DFT results

vdW-DF-C09 run on AuInSn (Ima2) finished: formation enthalpy = -0.1 eV/atom